First-principles data

Compound	Symmetry	Case	Method	Remark	Zr-91 spin-dipolar hyperfine constant A_dip (A∥ = A_iso + 2A_dip) [MHz]
monoclinic ZrO2	P21/c	interstitial O, charge +1, spin 1/2, about C1 symmetry, nucleus: Zr with 7 O at 2.07 to 2.27 Å, 3.25 Å from the atom with the most spin	PBEsol on HSE06 geometries	this charge is never the stable one; the isotropic part lacks core polarization	-0.56